{"compound": "vitreous CaMgSi2O6", "system": "reaction Mg-O + NH3 → Mg-NH2 + H-O of one molecule with one Mg-O bond, one 1.99-Å bond chosen as typical, the Mg under attack bonded to 5 O, the departing O to 1 Si, 1 Mg and 1 Ca at 101° and 114° to that bond", "method": "r²SCAN on r²SCAN+rVV10 geometries", "remark": "barely checked against measurements; a learned potential made the glass; other bonds change too; probably about 0.2 eV too low, to judge by coupled cluster on molecules; the search is unsure in glasses with a metal; the product is barely a minimum", "energy of the transition state with respect to the separated reactants (free molecule and glass) [eV]": 2.12}
{"compound": "amorphous GeS2", "system": "reaction S-S + HBr → S-Br + H-S of one molecule with one S-S bond, mean over 3 typical bonds", "method": "PBE0-D3(BJ) on r²SCAN+rVV10 geometries", "remark": "barely checked against measurements; a learned potential made the glass; probably about 0.2 eV too low, to judge by coupled cluster on molecules; many such bonds gave no path; at some sites a higher saddle may lie on the way", "energy of the transition state with respect to the separated reactants (free molecule and glass) [eV]": 1.39, "barrier height from the molecule's lowest-energy configuration adjacent to the bond [eV]": 1.78}
{"compound": "vitreous Hf2Si2O5N2", "system": "reaction Hf-N + HCl → Hf-Cl + H-N of one molecule with one Hf-N bond, lowest-lying among such bonds considered", "method": "PBE0-D3(BJ) on r²SCAN+rVV10 geometries", "remark": "barely checked against measurements; a learned potential made the glass; probably about 0.2 eV too low, to judge by coupled cluster on molecules; the search is unsure in glasses with a metal; the molecule may have easier ways to react; the attacked bond doesn't fully break", "energy of the transition state with respect to the separated reactants (free molecule and glass) [eV]": 0.74}
{"compound": "amorphous GeSe2", "system": "reaction Se-Se + CH3OH → Se-OCH3 + H-Se of one molecule with one Se-Se bond, at one 2.38 Å bond picked for a low transition state, with the attacked Se bonded to 1 Ge and 1 Se, and the leaving Se to 1 Ge and 1 Se at an angle of 96° to the bond", "method": "rev-vdW-DF2 on r²SCAN+rVV10 geometries", "remark": "barely checked against measurements; a learned potential made the glass; probably about 0.2 eV too low, to judge by coupled cluster on molecules; a higher saddle may lie on the way; counted from a lower form of the glass", "energy of the transition state with respect to the separated reactants (free molecule and glass) [eV]": 1.20}
{"compound": "amorphous La2Si2O7", "system": "reaction Si-O + HF → Si-F + H-O of one molecule with one Si-O bond, at one 1.61 Å bond picked as typical, with the attacked Si bonded to 4 O, and the leaving O to 1 Si and 3 La at angles of 94°, 96° and 145° to the bond", "method": "rev-vdW-DF2 on r²SCAN+rVV10 geometries", "remark": "barely checked against measurements; a learned potential made the glass; other bonds change too; probably about 0.2 eV too low, to judge by coupled cluster on molecules; the search is unsure in glasses with a metal; the attacked bond doesn't fully break", "energy of the transition state with respect to the separated reactants (free molecule and glass) [eV]": 0.76}
{"compound": "vitreous GeSe", "system": "reaction Ge-Ge + H2 → Ge-H + H-Ge of one molecule with one Ge-Ge bond, at one 2.5 Å bond picked for a low product, with the attacked Ge bonded to 3 Se and 1 Ge, and the leaving Ge to 4 Ge at angles of 82°, 107° and 112° to the bond", "method": "r²SCAN on r²SCAN+rVV10 geometries", "remark": "barely checked against measurements; a learned potential made the glass; probably about 0.2 eV too low, to judge by coupled cluster on molecules", "energy of the transition state with respect to the separated reactants (free molecule and glass) [eV]": 1.99, "barrier height from the molecule's lowest-energy configuration adjacent to the bond [eV]": 1.51}
{"compound": "amorphous GeO2", "system": "reaction Ge-O + HCl → Ge-Cl + H-O of one molecule with one Ge-O bond, at one 1.74 Å bond picked as typical, with the attacked Ge bonded to 4 O, and the leaving O to 2 Ge at an angle of 127° to the bond", "method": "r²SCAN+rVV10", "remark": "barely checked against measurements; a learned potential made the glass; other bonds change too; probably about 0.2 eV too low, to judge by coupled cluster on molecules; the attacked bond doesn't fully break; a higher saddle may lie on the way", "energy of the transition state with respect to the separated reactants (free molecule and glass) [eV]": 0.56, "barrier height from the molecule's lowest-energy configuration adjacent to the bond [eV]": 0.96}
{"compound": "vitreous La2O3", "system": "reaction La-O + NH3 → La-NH2 + H-O of one molecule with one La-O bond, attack at the La of one LaO7 unit, on a typical 2.34 Å bond whose leaving O is shared by 4 La at 96°, 102° and 102° to it", "method": "rev-vdW-DF2 on r²SCAN+rVV10 geometries", "remark": "barely checked against measurements; a learned potential made the glass; other bonds change too; probably about 0.2 eV too low, to judge by coupled cluster on molecules; the search is unsure in glasses with a metal; the attacked bond doesn't fully break; a higher saddle may lie on the way", "energy of the transition state with respect to the separated reactants (free molecule and glass) [eV]": 1.36}
{"compound": "β-Si3N4(0001) (OH: 6.0 nm⁻², NH: 6.0 nm⁻²)", "system": "etch step (*N)SiF3 + HF(g) + H2O(g) → *NH + H2O(g) + SiF4(g) (HF breaking the last Si-N back bond, with H2O as the proton's relay; once the site has reacted with 2 HF), 1.50 nm² surface cell", "method": "HSE06-D3(BJ)//r²SCAN+rVV10 with a ωB97M-V cluster correction", "remark": "r2SCAN+rVV10 missed its lab check on barriers; the reference surface relaxed to a lower form; the surface is metastable, as it has a lower form", "barrier height relative to the separated reactants [eV]": 0.47, "reverse barrier from the adsorbed products [eV]": 2.02}
{"compound": "vitreous In2O3", "system": "reaction In-O + NH3 → In-NH2 + H-O of one molecule with one In-O bond, 3 typical bonds, averaged", "method": "PBE0-D3(BJ) on r²SCAN+rVV10 geometries", "remark": "barely checked against measurements; a learned potential made the glass; probably about 0.2 eV too low, to judge by coupled cluster on molecules; the search is unsure in glasses with a metal; at some sites the attacked bond doesn't fully break; at some sites it includes a lasting rearrangement of the glass", "energy of the transition state with respect to the separated reactants (free molecule and glass) [eV]": 2.41}
{"compound": "hydrogenated amorphous Si network (H12Si108) in which 10% of the atoms are H", "system": "reaction Si-H + HBr → Si-Br + H2 of one molecule with one Si-H bond, Si–H bond of 1.5 Å selected to give a low product energy, with 1 H and 3 Si around the attacked Si and 1 Si on the leaving H", "method": "r²SCAN on r²SCAN+rVV10 geometries", "remark": "barely checked against measurements; a learned potential made the glass; some cells of the glass have a lower form; probably about 0.2 eV too low, to judge by coupled cluster on molecules", "energy of the transition state with respect to the separated reactants (free molecule and glass) [eV]": 1.30}
{"compound": "amorphous WO3", "system": "reaction W-O + NH3 → W-NH2 + H-O of one molecule with one W-O bond, at one 1.83 Å bond picked for a low product, with the attacked W bonded to 6 O, and the leaving O to 2 W at an angle of 112° to the bond", "method": "r²SCAN+rVV10", "remark": "barely checked against measurements; a learned potential made the glass; other bonds change too; its cells are open ones, with large voids; probably about 0.2 eV too low, to judge by coupled cluster on molecules; the search is unsure in glasses with a metal; the attacked bond doesn't fully break", "energy of the transition state with respect to the separated reactants (free molecule and glass) [eV]": -0.14, "barrier height from the molecule's lowest-energy configuration adjacent to the bond [eV]": 1.43}
{"compound": "amorphous GaF3", "system": "ligand transfer F* + TiCl4 → Cl* + TiFCl3, which hands Cl to a top Ga atom (originally bonded to 5 F), 1.39 nm² cell", "method": "r²SCAN+rVV10", "remark": "this method missed its lab check on barriers; a higher saddle may lie on the way; a lower path may exist; one site of one small amorphous model; the barrier may be largely the molecule's release from another site; the saddle may be that of another motion", "TS energy relative to separated reactants [eV]": -1.15, "reverse barrier from the adsorbed products [eV]": 0.05}
{"compound": "amorphous As2Se3", "system": "reaction As-As + HF → As-F + H-As of one molecule with one As-As bond, at one 2.55 Å bond picked for a low transition state, with the attacked As bonded to 2 Se and 1 As, and the leaving As to 2 Se and 1 As at angles of 101° and 103° to the bond", "method": "PBE0-D3(BJ) on r²SCAN+rVV10 geometries", "remark": "barely checked against measurements; a learned potential made the glass; other bonds change too; probably about 0.2 eV too low, to judge by coupled cluster on molecules; the highest of 3 saddles", "energy of the transition state with respect to the separated reactants (free molecule and glass) [eV]": 0.92, "barrier height from the molecule's lowest-energy configuration adjacent to the bond [eV]": 1.36}